Relaxed structures from a DFT study of interstitial H near the interface of HfO2 on GaN(0001)

They can include metastable forms and reference structures, such as a clean host or a free molecule. Learned potentials proposed many of the starting structures, and made any amorphous part.

A periodic cell (Ga75H5Hf36N75O73, charge -1), relaxed in r2SCAN:
264
Lattice="11.4785 0 0 -0.4415 11.47 0 0.3635 -0.1144 23.3649" pbc="T T T"
N 6.721 0.406 0.074
N 8.948 2.586 0.066
N 5.786 3.342 0.068
N 2.57 3.957 0.089
N 10.982 4.714 0.132
N 4.907 6.352 0.084
N 1.838 7.012 0.103
N 10.251 7.863 0.082
N 0.996 10.242 0.095
N 0.565 1.569 0.167
N 8.017 5.617 0.246
N 7.002 8.621 0.185
N 4.171 9.333 0.192
N 9.326 10.914 0.311
N 3.671 0.963 0.35
Ga 4.375 4.54 0.69
Ga 0.56 8.417 0.675
Ga 8.815 9.066 0.701
Ga 2.801 10.58 0.737
Ga 8.483 0.832 0.773
Ga 10.733 2.898 0.796
Ga 7.548 3.769 0.767
Ga 1.268 5.249 0.769
Ga 9.84 6.097 0.805
Ga 3.563 7.585 0.845
Ga 5.846 10.065 0.819
Ga 5.394 1.602 0.869
Ga 2.244 2.185 0.872
Ga 6.638 6.843 0.914
Ga -0.341 11.369 0.971
N 8.468 0.748 2.742
N 7.574 3.798 2.742
N 4.443 4.545 2.687
N 1.358 5.299 2.734
N 0.511 8.378 2.679
N 8.877 9.123 2.702
N 2.727 10.657 2.726
N 5.376 1.52 2.8
N 2.264 2.238 2.812
N 10.676 2.987 2.771
N 9.775 6.082 2.756
N 6.674 6.839 2.817
N 3.584 7.602 2.778
N 5.834 9.963 2.771
N -0.381 11.402 2.866
Ga 6.713 0.255 3.42
Ga 3.603 0.961 3.399
Ga 8.903 2.52 3.401
Ga 5.795 3.316 3.385
Ga 2.696 4.039 3.38
Ga 11.084 4.786 3.39
Ga 8.021 5.571 3.416
Ga 4.897 6.305 3.378
Ga 1.798 7.088 3.36
Ga 10.216 7.878 3.351
Ga 7.129 8.648 3.395
Ga 4.06 9.412 3.357
Ga 0.982 10.129 3.394
Ga 9.306 10.895 3.401
Ga 0.502 1.733 3.453
N 5.798 3.29 5.341
N 2.702 4.044 5.34
N 4.927 6.312 5.312
N 1.812 7.099 5.321
N 10.192 7.863 5.314
N 4.048 9.413 5.303
N 0.95 10.155 5.34
N 6.7 0.223 5.362
N 3.592 0.971 5.353
N 0.493 1.745 5.395
N 8.897 2.511 5.366
N 11.088 4.801 5.355
N 8.012 5.572 5.369
N 7.121 8.629 5.354
N 9.322 10.906 5.356
Ga 3.619 7.619 5.885
Ga 0.468 8.38 5.945
Ga 8.46 0.719 6.008
Ga 5.364 1.492 5.965
Ga 2.271 2.254 5.985
Ga 10.657 3.029 6.03
Ga 7.567 3.785 5.99
Ga 4.466 4.556 5.982
Ga 1.375 5.314 5.976
Ga 9.778 6.088 6.004
Ga 6.671 6.847 5.996
Ga 8.883 9.129 6.014
Ga 5.797 9.904 5.991
Ga 2.713 10.648 5.989
Ga 11.092 11.416 5.995
N 3.663 7.623 7.789
N 5.366 1.474 7.905
N 2.27 2.26 7.933
N 7.566 3.776 7.942
N 4.466 4.556 7.929
N 0.432 8.385 7.873
N 5.784 9.897 7.941
N 2.694 10.636 7.941
N 11.088 11.427 7.949
N 8.458 0.704 7.96
N 10.668 3.038 8.001
N 1.38 5.335 7.95
N 9.77 6.08 7.971
N 6.663 6.847 7.958
N 8.877 9.133 7.972
Ga 1.863 7.169 8.367
Ga 3.6 0.965 8.533
Ga 5.78 3.258 8.534
Ga 6.676 0.195 8.579
Ga 0.52 1.725 8.594
Ga 8.885 2.487 8.573
Ga 2.707 4.048 8.575
Ga 7.99 5.575 8.577
Ga 4.874 6.348 8.585
Ga 10.195 7.863 8.643
Ga 7.106 8.641 8.62
Ga 4.024 9.356 8.594
Ga 0.915 10.128 8.584
Ga 9.342 10.905 8.638
Ga 11.104 4.842 8.655
H 2.159 7.667 9.772
N 6.672 0.173 10.523
N 3.618 0.957 10.455
N 8.866 2.454 10.54
N 5.77 3.237 10.461
N 2.721 4.019 10.519
N 7.934 5.567 10.523
N 0.891 10.122 10.53
N 0.542 1.723 10.563
N 4.784 6.351 10.569
N 10.15 7.853 10.605
N 7.075 8.654 10.568
N 3.986 9.351 10.566
N 9.352 10.908 10.603
N 11.076 4.814 10.661
Ga 7.517 3.756 11.031
Ga 2.35 2.219 11.123
Ga 10.647 2.987 11.067
Ga 6.602 6.875 11.123
Ga 2.669 10.665 11.092
Ga 8.415 0.644 11.161
Ga 5.369 1.463 11.155
Ga 4.489 4.515 11.166
Ga 1.417 5.177 11.338
Ga 9.668 6.089 11.295
Ga 3.432 7.617 11.303
Ga 0.378 8.42 11.311
Ga 8.831 9.13 11.333
Ga 5.73 9.908 11.27
Ga 11.115 11.414 11.282
N 1.597 7.01 11.637
O 10.618 2.813 12.93
O 7.527 3.644 12.89
H 8.806 9.223 12.882
O 2.504 10.959 12.882
O 5.373 1.258 12.957
O 2.52 2.253 13.006
O 4.86 4.247 12.983
O 6.423 6.887 12.968
O 0.318 0.108 13.144
O 8.323 0.625 13.082
O 2.137 5.033 13.136
O 9.205 6.199 13.072
O 5.692 9.941 13.13
O 3.459 7.97 13.226
O 0.454 8.716 13.19
Hf 1.569 7.022 13.816
Hf 8.837 2.475 13.9
Hf 0.736 1.946 13.987
Hf 3.907 0.806 14.146
Hf 6.549 5.105 14.072
Hf 5.198 8.033 14.227
Hf 1.23 10.18 14.393
Hf 3.493 4.391 14.482
Hf 6.892 11.099 14.602
O 11.457 5.965 14.665
O 4.79 6.065 14.662
O 8.875 4.141 15.03
Hf 9.461 6.214 15.007
O 6.866 9.037 14.984
O 1.866 0.802 15.184
O 3.108 10.475 15.206
O 1.531 3.37 15.275
O 10.454 1.894 15.384
O 5.599 0.395 15.533
O 7.758 1.729 15.508
O 4.016 2.489 15.482
O 2.447 5.955 15.458
O 1.474 8.283 15.524
O 7.453 6.349 15.576
O 5.997 4.105 15.741
O 11.315 10.179 15.837
O 8.562 10.765 15.872
O 9.706 7.955 16.227
O 4.336 8.421 16.162
Hf 0.727 4.963 16.311
Hf 10.717 0.212 16.677
Hf 6.003 2.234 16.672
Hf 7.867 8.887 16.666
O 9.98 5.254 16.822
Hf 9.359 3.165 16.889
Hf 4.233 10.44 16.865
Hf 2.52 2.222 17.036
Hf 2.979 7.208 16.985
Hf 0.006 8.607 17.18
O 6.272 10.188 17.153
O 4.666 5.889 17.303
O 2.456 4.35 17.36
Hf 6.689 5.492 17.4
O 0.682 6.585 17.545
O 0.836 1.233 17.562
O 7.525 3.475 17.559
O 11.391 3.663 17.648
O 3.545 0.524 17.725
O 6.927 7.528 17.904
O 2.028 8.927 17.898
O 9.798 1.471 18.046
O 4.441 2.85 18.106
O 10.642 10.231 18.21
O 6.1 0.921 18.329
O 8.22 9.602 18.679
Hf 3.844 4.77 18.776
Hf 10.425 5.619 18.835
O 8.44 5.802 18.788
O 4.441 9.847 18.855
O 3.075 6.752 19.061
O 10.377 7.661 19.128
Hf 11.522 2.284 19.193
O 5.885 4.881 19.242
Hf 6.394 10.588 19.172
O 2.146 2.711 19.323
Hf 4.325 1.183 19.607
O 10.055 3.732 19.642
Hf 7.967 7.597 19.69
Hf 2.866 8.963 19.72
Hf 9.652 10.507 19.96
O 11.401 0.595 20.331
O 8.362 0.203 20.435
O 6.462 8.93 20.428
O 2.353 10.747 20.364
O 5.713 0.089 20.741
O 5.55 2.537 20.68
O 1.353 5.132 20.674
O 1.342 7.917 20.826
O 3.901 4.727 20.94
O 9.041 8.777 21.02
Hf 6.155 4.442 21.144
O 10.069 5.911 21.066
O 4.007 7.932 21.121
O 6.928 6.472 21.159
O 11.177 9.884 21.239
O 2.962 1.505 21.344
O 11.682 2.882 21.289
O 7.929 3.445 21.269
Hf 10.835 7.849 21.286
Hf 2.15 3.361 21.398
Hf 2.623 6.453 21.373
Hf 7.085 1.368 21.502
Hf 1.441 -0.031 21.618
Hf 9.985 3.943 21.662
Hf 5.801 8.021 22.028
H 8.274 5.741 22.62
H 3.995 0.961 22.697
H 9.794 10.803 22.665

A periodic cell (Ga75H5Hf36N75O73, charge -1), relaxed in r2SCAN:
264
Lattice="11.4785 0 0 -0.4415 11.47 0 0.3635 -0.1144 23.3649" pbc="T T T"
N 6.717 0.42 0.069
N 8.947 2.604 0.059
N 5.775 3.377 0.066
N 2.564 3.977 0.099
N 10.977 4.728 0.128
N 4.892 6.38 0.101
N 1.835 7.027 0.121
N 10.249 7.879 0.09
N 0.998 10.253 0.099
N 0.571 1.587 0.164
N 6.997 8.639 0.196
N 4.165 9.346 0.207
N 8.008 5.641 0.255
N 9.327 10.929 0.309
N 3.671 0.975 0.357
Ga 4.368 4.57 0.715
Ga 0.558 8.43 0.697
Ga 8.812 9.083 0.718
Ga 8.481 0.847 0.772
Ga 10.732 2.913 0.8
Ga 7.545 3.79 0.768
Ga 1.26 5.266 0.789
Ga 9.834 6.111 0.814
Ga 5.838 10.079 0.843
Ga 2.798 10.594 0.764
Ga 5.394 1.625 0.865
Ga 2.248 2.201 0.884
Ga 6.628 6.863 0.935
Ga 3.553 7.604 0.882
Ga -0.34 11.384 0.974
N 8.466 0.764 2.735
N 7.571 3.818 2.735
N 4.437 4.579 2.709
N 1.356 5.32 2.747
N 0.517 8.393 2.694
N 8.877 9.143 2.713
N 5.381 1.539 2.793
N 2.273 2.26 2.815
N 10.678 3.003 2.766
N 9.775 6.107 2.763
N 6.66 6.861 2.835
N 3.575 7.62 2.81
N 5.825 9.978 2.796
N 2.729 10.667 2.753
N -0.377 11.41 2.866
Ga 6.716 0.276 3.433
Ga 3.61 0.98 3.405
Ga 0.508 1.745 3.444
Ga 8.9 2.537 3.396
Ga 5.789 3.337 3.384
Ga 2.69 4.063 3.405
Ga 11.082 4.804 3.401
Ga 8.016 5.592 3.417
Ga 4.887 6.336 3.432
Ga 1.794 7.102 3.404
Ga 10.224 7.904 3.37
Ga 7.13 8.666 3.417
Ga 4.056 9.418 3.408
Ga 0.981 10.139 3.423
Ga 9.305 10.919 3.413
N 8.896 2.534 5.347
N 5.786 3.311 5.328
N 10.217 7.909 5.328
N 6.709 0.244 5.373
N 3.604 0.988 5.352
N 0.511 1.748 5.369
N 2.692 4.069 5.362
N 11.083 4.82 5.351
N 8.007 5.598 5.356
N 4.911 6.356 5.376
N 1.808 7.106 5.367
N 7.131 8.647 5.37
N 4.048 9.403 5.364
N 0.956 10.158 5.374
N 9.32 10.94 5.365
Ga 8.467 0.763 6.04
Ga 5.373 1.515 5.972
Ga 2.275 2.268 5.982
Ga 10.668 3.031 6.003
Ga 7.561 3.808 5.974
Ga 4.464 4.574 5.995
Ga 1.35 5.326 6.038
Ga 9.776 6.124 5.986
Ga 6.685 6.865 6.031
Ga 3.577 7.624 6.009
Ga 0.491 8.382 6.02
Ga 8.891 9.161 6.027
Ga 5.812 9.924 6.009
Ga 2.723 10.675 5.999
Ga 11.095 11.437 5.998
N 5.379 1.489 7.91
N 2.292 2.265 7.926
N 10.727 2.985 7.925
N 7.519 3.795 7.892
N 4.458 4.578 7.937
N 9.774 6.185 7.91
N 2.718 10.675 7.946
N 11.542 -0.032 7.95
N 8.474 0.778 7.992
N 1.32 5.32 8.003
N 6.689 6.861 7.989
N 3.569 7.622 7.97
N 0.491 8.389 7.978
N 8.883 9.188 7.984
N 5.805 9.919 7.957
Ga 3.622 1 8.538
Ga 5.785 3.279 8.523
Ga 6.708 0.233 8.591
Ga 0.542 1.74 8.582
Ga 8.924 2.622 8.627
Ga 2.692 4.059 8.553
Ga 8.064 5.541 8.62
Ga 4.912 6.355 8.599
Ga 1.797 7.099 8.615
Ga 10.19 7.907 8.636
Ga 7.126 8.656 8.64
Ga 4.045 9.408 8.597
Ga 0.943 10.178 8.569
Ga 9.343 10.961 8.645
Ga 10.948 4.808 8.687
H 9.369 4.3 9.342
N 6.689 0.204 10.543
N 3.638 1.013 10.464
N 5.818 3.265 10.456
N 2.769 4.041 10.495
N 0.929 10.2 10.509
N 0.554 1.774 10.572
N 8.878 2.436 10.642
N 7.931 5.626 10.591
N 4.862 6.368 10.573
N 1.794 7.128 10.606
N 10.175 7.877 10.608
N 7.103 8.697 10.599
N 4.024 9.424 10.556
N 9.374 10.926 10.617
N 11.146 4.88 10.755
Ga 2.361 2.273 11.125
Ga 10.658 3.05 11.092
Ga 7.559 3.793 11.058
Ga 4.532 4.535 11.121
Ga 0.454 8.448 11.127
Ga 2.7 10.724 11.082
Ga 8.432 0.647 11.197
Ga 5.395 1.506 11.154
Ga 1.485 5.287 11.166
Ga 6.642 6.921 11.159
Ga 3.554 7.668 11.191
Ga 11.571 -0.012 11.255
Ga 9.689 6.113 11.316
Ga 5.759 9.952 11.279
Ga 8.873 9.155 11.351
O 7.497 3.68 12.941
H 8.85 9.241 12.904
O 2.506 11.026 12.87
O 5.359 1.308 12.961
O 2.511 2.38 13.026
O 10.6 2.802 12.955
O 4.823 4.249 12.956
O 2.114 5.279 12.976
O 6.388 6.935 13.009
O 0.616 8.631 13.01
O 0.337 0.084 13.135
O 8.3 0.585 13.134
O 9.216 6.246 13.1
O 3.376 7.889 13.087
O 5.62 9.944 13.148
Hf 8.806 2.469 13.89
Hf 1.536 7.049 13.894
Hf 0.703 1.937 13.985
Hf 6.46 5.133 14.082
Hf 3.919 0.84 14.158
Hf 5.12 8.066 14.187
Hf 1.232 10.202 14.338
Hf 3.381 4.368 14.361
O 4.707 6.054 14.635
O 11.442 5.98 14.684
Hf 6.884 11.081 14.658
Hf 9.435 6.181 15.024
O 6.818 9.002 14.98
O 8.964 4.1 15.058
O 1.879 0.813 15.169
O 1.5 3.416 15.205
O 3.089 10.454 15.171
O 10.463 1.831 15.375
O 2.416 5.925 15.446
O 5.566 0.408 15.546
O 7.761 1.718 15.539
O 3.988 2.539 15.466
O 1.462 8.279 15.49
O 7.444 6.336 15.598
O 6.035 4.112 15.77
O -0.149 10.159 15.804
O 8.555 10.715 15.884
O 4.297 8.395 16.135
O 9.698 7.939 16.241
Hf 0.699 4.946 16.331
Hf 10.717 0.181 16.671
Hf 6.006 2.241 16.69
Hf 7.834 8.832 16.655
Hf 9.363 3.129 16.902
O 9.987 5.247 16.87
Hf 4.198 10.414 16.855
Hf 2.512 2.218 17.038
Hf 2.985 7.145 17.004
O 6.246 10.187 17.121
Hf -0.003 8.596 17.188
O 4.653 5.864 17.311
O 2.425 4.353 17.375
Hf 6.681 5.469 17.425
O 0.702 6.591 17.532
O 0.852 1.182 17.564
O 7.535 3.462 17.592
O 11.399 3.567 17.58
O 3.547 0.523 17.71
O 6.883 7.518 17.921
O 2.045 8.91 17.873
O 9.8 1.426 18.049
O 4.428 2.842 18.103
O 10.646 10.207 18.202
O 6.111 0.927 18.341
O 8.203 9.585 18.664
Hf 3.828 4.742 18.8
O 8.42 5.818 18.811
O 4.432 9.836 18.841
Hf 10.399 5.646 18.857
O 3.074 6.735 19.07
O 10.412 7.674 19.126
Hf 11.529 2.262 19.188
Hf 6.384 10.58 19.155
O 2.138 2.709 19.321
O 5.868 4.864 19.256
Hf 4.319 1.171 19.615
O 10.076 3.736 19.617
Hf 7.922 7.604 19.714
Hf 2.856 8.944 19.715
Hf 9.647 10.493 19.949
O 11.397 0.58 20.327
O 8.357 0.183 20.425
O 6.442 8.938 20.441
O 2.35 10.737 20.354
O 5.706 0.072 20.734
O 5.541 2.522 20.689
O 1.361 5.126 20.704
O 1.345 7.904 20.834
O 3.899 4.713 20.956
O 9.037 8.768 21.011
O 10.061 5.913 21.067
O 3.998 7.934 21.123
Hf 6.151 4.426 21.167
O 6.898 6.473 21.173
O 11.173 9.876 21.236
O 2.958 1.5 21.337
O 11.669 2.87 21.282
O 7.929 3.433 21.257
Hf 10.838 7.849 21.301
Hf 2.135 3.354 21.43
Hf 2.632 6.448 21.41
Hf 7.085 1.348 21.491
Hf 1.444 -0.043 21.62
Hf 9.985 3.936 21.658
Hf 5.781 8.036 22.058
H 8.268 5.767 22.629
H 3.989 0.961 22.704
H 9.791 10.814 22.663

A periodic cell (Ga75H5Hf36N75O73, charge -1), relaxed in r2SCAN:
264
Lattice="11.4785 0 0 -0.4415 11.47 0 0.3635 -0.1144 23.3649" pbc="T T T"
N 6.716 0.416 0.071
N 8.946 2.598 0.071
N 5.776 3.368 0.067
N 2.562 3.971 0.097
N 10.976 4.721 0.132
N 4.893 6.37 0.094
N 1.829 7.021 0.114
N 10.244 7.87 0.086
N 0.992 10.25 0.097
N 0.565 1.585 0.168
N 6.996 8.632 0.188
N 4.162 9.343 0.194
N 8.009 5.63 0.254
N 9.323 10.925 0.314
N 3.666 0.975 0.359
Ga 4.367 4.559 0.71
Ga 0.551 8.426 0.692
Ga 8.81 9.077 0.714
Ga 8.478 0.843 0.781
Ga 10.729 2.909 0.813
Ga 7.543 3.782 0.775
Ga 1.258 5.259 0.787
Ga 9.834 6.103 0.817
Ga 5.836 10.074 0.831
Ga 2.795 10.591 0.756
Ga 5.391 1.619 0.867
Ga 2.239 2.198 0.888
Ga 6.63 6.856 0.927
Ga 3.552 7.599 0.866
Ga -0.344 11.384 0.976
N 8.464 0.759 2.747
N 7.572 3.81 2.745
N 4.437 4.563 2.703
N 1.352 5.313 2.745
N 0.505 8.389 2.687
N 8.872 9.135 2.71
N 2.723 10.665 2.741
N 5.379 1.535 2.794
N 2.259 2.258 2.82
N 10.674 3 2.783
N 9.774 6.092 2.766
N 6.666 6.852 2.828
N 3.575 7.613 2.791
N 5.822 9.972 2.781
N -0.383 11.413 2.869
Ga 6.707 0.264 3.431
Ga 3.604 0.98 3.396
Ga 8.899 2.53 3.412
Ga 5.792 3.329 3.392
Ga 2.688 4.059 3.404
Ga 11.085 4.799 3.416
Ga 8.017 5.583 3.424
Ga 4.888 6.324 3.406
Ga 1.791 7.101 3.385
Ga 10.211 7.89 3.368
Ga 7.122 8.663 3.41
Ga 4.051 9.414 3.39
Ga 0.975 10.136 3.414
Ga 9.305 10.908 3.414
Ga 0.499 1.742 3.467
N 3.597 1.002 5.337
N 5.802 3.303 5.343
N 4.918 6.335 5.339
N 1.804 7.113 5.337
N 10.188 7.877 5.325
N 4.037 9.402 5.335
N 6.696 0.228 5.371
N 0.493 1.752 5.405
N 8.898 2.52 5.374
N 2.695 4.072 5.362
N 11.094 4.816 5.379
N 8.008 5.584 5.372
N 7.115 8.645 5.364
N 0.945 10.155 5.356
N 9.323 10.92 5.367
Ga 8.457 0.728 6.021
Ga 5.366 1.505 5.97
Ga 2.27 2.273 5.989
Ga 10.66 3.039 6.043
Ga 7.57 3.798 5.997
Ga 4.47 4.567 5.989
Ga 1.377 5.353 6.039
Ga 9.774 6.101 6.011
Ga 6.672 6.863 6.004
Ga 3.586 7.613 5.967
Ga 0.468 8.375 5.991
Ga 8.877 9.144 6.024
Ga 5.783 9.909 6.021
Ga 2.715 10.681 5.975
Ga 11.098 11.422 6.021
N 5.385 1.493 7.908
N 2.267 2.293 7.933
N 7.58 3.788 7.948
N 4.487 4.551 7.931
N 3.635 7.565 7.883
N 0.384 8.365 7.907
N 2.715 10.738 7.89
N 8.458 0.713 7.973
N 10.672 3.046 8.015
N 1.385 5.388 8.005
N 9.761 6.085 7.974
N 6.684 6.863 7.965
N 8.853 9.156 7.982
N 5.748 9.897 7.967
N 11.108 11.429 7.971
Ga 3.61 1.014 8.525
Ga 5.801 3.264 8.534
Ga 6.671 0.193 8.586
Ga 0.53 1.731 8.602
Ga 8.89 2.496 8.584
Ga 2.71 4.078 8.555
Ga 11.108 4.86 8.644
Ga 7.997 5.583 8.585
Ga 4.911 6.337 8.577
Ga 10.158 7.875 8.634
Ga 7.087 8.666 8.636
Ga 3.926 9.368 8.627
Ga 0.992 10.105 8.598
Ga 9.358 10.918 8.643
Ga 1.84 7.263 8.659
H 2.251 8.854 9.289
N 6.69 0.206 10.537
N 3.629 0.994 10.457
N 5.799 3.253 10.463
N 2.754 4.027 10.499
N 7.963 5.583 10.538
N 0.55 1.767 10.586
N 8.88 2.481 10.56
N 4.862 6.357 10.559
N 10.173 7.877 10.606
N 7.111 8.677 10.597
N 4.067 9.426 10.615
N 0.883 10.224 10.556
N 9.356 10.936 10.615
N 11.083 4.849 10.664
N 1.761 7.066 10.712
Ga 2.362 2.253 11.127
Ga 10.657 3.027 11.077
Ga 7.534 3.779 11.05
Ga 4.514 4.531 11.123
Ga 6.649 6.895 11.137
Ga 0.456 8.451 11.141
Ga 2.688 10.697 11.085
Ga 8.426 0.671 11.169
Ga 5.377 1.486 11.154
Ga 1.447 5.245 11.176
Ga 3.543 7.665 11.2
Ga 11.547 -0.01 11.283
Ga 9.688 6.119 11.298
Ga 8.87 9.155 11.348
Ga 5.781 9.948 11.294
O 10.591 2.806 12.938
O 7.506 3.666 12.922
H 8.849 9.243 12.902
O 2.489 11.028 12.875
O 5.353 1.293 12.962
O 2.509 2.37 13.03
O 4.816 4.239 12.954
O 2.07 5.22 12.995
O 6.405 6.901 12.988
O 0.6 8.634 13.03
O 8.299 0.61 13.104
O 9.226 6.224 13.078
O 3.39 7.87 13.11
O 0.306 0.09 13.166
O 5.655 9.952 13.166
Hf 8.81 2.467 13.904
Hf 1.544 7.041 13.87
Hf 0.701 1.94 13.987
Hf 6.465 5.108 14.083
Hf 3.91 0.829 14.16
Hf 5.145 8.039 14.192
Hf 1.223 10.195 14.342
Hf 3.375 4.354 14.363
O 4.721 6.042 14.634
Hf 6.879 11.078 14.634
O 11.439 5.979 14.68
Hf 9.434 6.187 15.011
O 6.831 8.993 14.983
O 8.936 4.109 15.056
O 1.871 0.815 15.174
O 1.494 3.406 15.224
O 3.079 10.452 15.178
O 10.456 1.853 15.379
O 2.419 5.921 15.435
O 5.566 0.396 15.544
O 7.751 1.711 15.528
O 3.987 2.531 15.465
O 1.459 8.266 15.483
O 7.438 6.326 15.582
O 6.031 4.099 15.771
O -0.148 10.159 15.815
O 8.557 10.725 15.873
O 4.303 8.39 16.125
O 9.699 7.941 16.23
Hf 0.698 4.954 16.326
Hf 10.716 0.186 16.671
Hf 6.004 2.229 16.69
Hf 7.845 8.847 16.658
Hf 9.363 3.14 16.905
O 9.981 5.257 16.855
Hf 4.197 10.406 16.854
Hf 2.515 2.219 17.037
Hf 2.984 7.145 16.994
O 6.246 10.181 17.125
Hf -0.004 8.591 17.185
O 4.657 5.864 17.307
O 2.427 4.353 17.372
Hf 6.683 5.465 17.418
O 0.709 6.593 17.528
O 0.842 1.204 17.559
O 7.534 3.454 17.589
O 11.387 3.61 17.618
O 3.547 0.52 17.709
O 6.901 7.512 17.91
O 2.05 8.912 17.863
O 9.799 1.434 18.046
O 4.428 2.839 18.102
O 10.642 10.209 18.202
O 6.11 0.924 18.343
O 8.205 9.587 18.666
Hf 3.829 4.744 18.795
O 8.423 5.8 18.809
O 4.431 9.833 18.842
Hf 10.401 5.622 18.856
O 3.073 6.735 19.061
O 10.403 7.657 19.119
Hf 11.525 2.264 19.195
Hf 6.383 10.577 19.157
O 2.139 2.706 19.322
O 5.869 4.861 19.252
Hf 4.317 1.166 19.615
O 10.059 3.721 19.634
Hf 7.93 7.593 19.706
Hf 2.855 8.939 19.709
Hf 9.646 10.491 19.951
O 11.394 0.579 20.328
O 8.355 0.181 20.428
O 6.444 8.927 20.431
O 2.345 10.73 20.351
O 5.704 0.068 20.735
O 5.536 2.519 20.689
O 1.358 5.121 20.697
O 1.341 7.9 20.825
O 3.897 4.713 20.952
O 9.037 8.761 21.007
O 10.062 5.904 21.067
O 3.997 7.926 21.117
Hf 6.149 4.424 21.164
O 6.903 6.466 21.167
O 11.171 9.87 21.233
O 2.954 1.492 21.337
O 11.671 2.869 21.285
O 7.924 3.426 21.265
Hf 10.835 7.841 21.296
Hf 2.138 3.35 21.425
Hf 2.626 6.445 21.404
Hf 7.082 1.347 21.494
Hf 1.442 -0.049 21.62
Hf 9.981 3.929 21.669
Hf 5.783 8.027 22.048
H 8.27 5.753 22.628
H 3.983 0.967 22.706
H 9.784 10.817 22.667
